| Crystal | Space group | System | Theory | Defect formation enthalpy ΔHf [eV] |
|---|---|---|---|---|
| LiNbO2 | P63/mmc | neutral Nb vacancy, Nb-rich | r²SCAN | 3.8 |
| HfSe3 | P21/m | neutral Se vacancy, Se-rich | HSE06+D3 | 0.7 |
| Er2FeIr3 | No. 194 | V_Fe^0, iron-rich environment | r²SCAN | 2.1 |
| PdSnSe | No. 198 | V_Se^0, selenium-rich environment | r2SCAN+rVV10 | 2.5 |
| ScZr3N4 | No. 65 | V_N^0, nitrogen-rich environment | r²SCAN | 3.8 |
| MgSc2O4 | Fd-3m | neutral O vacancy, O-rich | r²SCAN | 7.1 |
| YRuO3 | No. 62 | V_O^0, oxygen-rich environment | r²SCAN | 4.5 |
| Au2Bi3 | P63/mmc | neutral Bi vacancy, Bi-rich | r2SCAN+rVV10 | 0.7 |
| scheelite-type AgReO4 | - | V_O^0, oxygen-rich environment | r²SCAN | 3.8 |
| anti-Ruddlesden–Popper Ba4As2O | - | V_Ba^0, barium-rich environment | r2SCAN+rVV10 | 3.4 |
| Ti2VO4 | No. 12 | v_V^0, vanadium-rich environment | r2SCAN+U | -1.5 |
| FeCo4Ni4 | No. 139 | V_Co^0, cobalt-rich environment | r²SCAN | 1.8 |
| MnO2 | No. 227 | V_O^0, oxygen-rich environment | r²SCAN | 3.2 |
| BaTb2PdO5 | No. 127 | V_O^0, oxygen-rich environment | r²SCAN | 4.0 |
| CaLaCoNbO6 | No. 7 | V_O^0, oxygen-rich environment | r²SCAN | 5.8 |
| Ca2Au9Zn3 | C222 | neutral Zn vacancy, Zn-rich | r²SCAN | 1.2 |